First-principles data

AlF₈KSn₂ [P1̄]; HSE06; theoretical electronic band gap 5.01 eV
CuInSe₂ [P4̄m2]; r²SCAN+rVV10; incompressibility 65 GPa [experimental value: CuInSe2 (chalcopyrite, I-42d): bulk modulus 53.6 GPa]
As₂NpO₈Rb [R3̄]; r²SCAN; electron DOS effective mass 9.4 m₀; effective conduction band density of states (300 K) 7.2e+20 cm⁻³; spacing of the two lowest conduction bands in the spin channel of the CBM 0.00 eV; energy offset to the CBM of the other spin channel 0.64 eV; effective mass of a hole (m*_h) 19 m₀; m*_DOS,h 12 m₀
Cl₈Li₃Ru [C222]; r²SCAN; electron effective mass along a 2.8 m₀; effective electron mass in the b direction 10 m₀; electron effective mass along c 38 m₀
InPd₇Si₂ [I4/mmm]; r²SCAN; lightness (L*) 81; CIE 1976 a* coordinate 0.00; CIE b* 4; C* (CIELAB color) 4
AsRuTe [P2₁/c]; r²SCAN; single-crystal elastic constant C46 -21.4 GPa
CrZn₁₆Zr₂ [R3m]; r²SCAN; nearest-neighbour Zn–Zn distance 2.48 angstrom; distance between the nearest chromium and zinc atoms 2.65 angstrom; distance between the nearest zirconium and zinc atoms 2.92 angstrom; distance between the nearest zirconium and chromium atoms 3.06 angstrom
ordered K₀.₅Li₀.₅AlCl₄ [R3̄]; r²SCAN+SOC; valence-band spin splitting Δ_v 0.00 meV; linear-in-k valence-band spin-splitting parameter 0.00 eV Å; conduction-band spin splitting 0.00 meV; CB spin-splitting coefficient α 0.00 eV Å